DFT results

Formula; Symmetry; Method; Result
W3TiK2O12; R-3m, rhombohedral; r²SCAN; "electric field gradient V_zz at K 0.056 ×10²¹ V/m²; asymmetry parameter η of the K EFG tensor 0.00; K quadrupolar coupling constant C_Q (absolute value) 0.082 MHz; highest K NQR frequency 0.041 MHz; electric field gradient V_zz at Ti -0.65 ×10²¹ V/m²; asymmetry parameter η of the Ti EFG tensor 0.00"
Ag2Cu2La; I4/mmm, tetragonal; r²SCAN; "450 nm reflectance 51 %; 550 nm reflectance 52 %; 633 nm reflectance 69 %; 650 nm reflectance 71 %"
ZnRhLaGe2; I-4m2, tetragonal; r²SCAN; "unscreened Drude plasma frequency ħω_p 3.73 eV; lowest principal unscreened plasma frequency 3.53 eV; lowest bulk plasmon energy 14.94 eV; solar absorptance α_s (opaque) 47 %; fraction of daylight transmitted by a 10-nm-thick film 26 %; hyperbolic bandwidth 0.00 eV"
NpAg2K3Cl9; P-3m1, trigonal; r²SCAN+U; calculated electronic band gap 0.90 eV
CuNiSr2N; P4/mmm, tetragonal; r²SCAN; "CIE 1976 lightness 73; a* value 0.00; CIELAB b* -2; C* value in CIELAB color space 2"
Cs2HF; R-3m, rhombohedral; r²SCAN+rVV10 shifted to the HSE06 gap; "long-wavelength refractive index 1.62; clamped-ion dielectric permittivity ε(∞) 2.63; refractive index n (λ = 589 nm) 1.65; long-wavelength birefringence 0.005; Δn(589 nm) 0.005; Abbe value 30"
La5Ga3; I4/mcm; r²SCAN; "La 5d PDOS at E_F (states/eV/La atom) 0.85; La 4f PDOS at E_F (states/eV/La atom) 0.087; Ga 4s PDOS at E_F (states/eV/Ga atom) 0.019; Ga 4p PDOS at E_F (states/eV/Ga atom) 0.47"
Si19Te8; R3c, rhombohedral; r²SCAN; "mean Bader charge on silicon atoms 0.23 e; mean Bader charge on tellurium atoms -0.54 e"
MoHf4S; C2/m, monoclinic; r²SCAN; "interband ε_2 at 0.5 eV 27; interband ε_2 at 0.75 eV 26; interband ε_2 at 1 eV 28; interband ε_2 at 1.25 eV 28; interband ε_2 at 1.5 eV 26; interband ε_2 at 2 eV 24"
Na2TeO3; P21/c; HSE; "calculated lowest direct bandgap 4.47 eV; calculated band gap in the presence of spin-orbit coupling 4.39 eV; calculated minimum direct band gap with spin-orbit coupling 4.44 eV"
AuPdSr4; C2/c, monoclinic; r²SCAN+rVV10; "average atomic basin volume of strontium from Bader analysis 32.9 Å3; average atomic basin volume of palladium from Bader analysis 52.0 Å3; average atomic basin volume of gold from Bader analysis 53.4 Å3"
Co2FeZr; R-3m, rhombohedral; r²SCAN; "shear modulus G 61.2 GPa; elastic modulus 162 GPa; Poisson's ratio (μ) 0.32; mass per unit volume 8.05 g/cm^3; modulus of hydrostatic compression 153 GPa; universal anisotropic index 0.36"